| Formula | Case | Theory | Remark | Result |
|---|---|---|---|---|
| a free-standing (010) film of 6 cation layers cut from monoclinic (P21/c) Hf0.5Zr0.5O2 | Hf and Zr in alternate planes, with 2 × (O replaced by NH) on each face per 27 Å² cell | r²SCAN+rVV10 | not checked against measurements; sensitive to the arrangement of H | magnitude of the vacuum-level offset between the two faces 0.01 eV; ionization energy shift with respect to the bare film (referenced to the bulk band edge, average of both faces) -2.32 eV |
| free-standing (112) slab of tetragonal (P42/nmc) HfO₂ with 8 cation layers | orientation given for a 3.6 × 3.6 × 5.2 Å bulk cell, each surface carrying 3 adsorbed HF per 36 Å² | r²SCAN+rVV10 | not checked against measurements; it may have no barrier to the lower form; sensitive to the arrangement of H; only metastable | magnitude of the vacuum-level offset between the two faces 0.01 eV; ionization energy shift with respect to the bare film (referenced to the bulk band edge, average of both faces) 1.66 eV |
| free-standing (110) slab of tetragonal (P42/nmc) ZrO₂ with 2 cation layers | orientation given for a 3.6 × 3.6 × 5.2 Å bulk cell, each surface carrying 2 adsorbed H₂O per 26 Å² | HSE06 on r²SCAN+rVV10 geometries | not checked against measurements; sensitive to the arrangement of H | magnitude of the vacuum-level offset between the two faces 0.01 eV |